Calculated properties

CaCo₂O₄ (space group Pmmn) by r²SCAN+U => magnetic moment 0.00 μB per atom
Hf₃Os₂Pt₇ (space group P4/mmm) by r2SCAN => magnetic moment 0.00 μB per atom
Ti₄ON₄ (space group I4/m), no spin by PBE => volume 10.2 Å³ per atom
CsTbS₂ (space group C2/c) by r2SCAN (remark: 4f levels left out) => theoretical band gap 3.34 eV
NiPdO2 (space group R-3m) by PBE => density 7.47 g/cm³, energy above competing phases -25 meV/atom, cohesive energy 4.35 eV/atom, states at Fermi level 0.43 per eV per atom
CsC2N3 (space group Imm2) by HSE06 => theoretical least direct gap 5.55 eV
Na2NiPdF6 (space group Pc) by r²SCAN+U => largest atomic moment 1.72 μB, magnetisation 0.00 T, lead of parallel spins over the best other order -84 meV per magnetic atom
ReOF2 (space group Cc) by r2SCAN => density 7.43 g/cm³, energy above competing phases 102 meV/atom, cohesive energy 4.97 eV/atom